Calculated properties

LuF3 (space group P-3m1), at 12 GPa by GGA-PBEsol => lattice parameter along the a axis 3.663 Å, c-axis lattice parameter 4.108 Å, theoretical density 8.068 g/cc, average distance from each atom to its closest neighbor 2.120 Å; vs experimental value: LuF3 (Pnma) at ambient pressure: density 8.44 g/cm³